DFT results

hybrid DFT (HSE06) predicts that TiNbC (Cm) (remark: doubtful: the cell and its end members may not have kept one structure) has an energy of mixing from Nb2C and Ti2C in the P-3m1 structure of 4.457 meV/atom.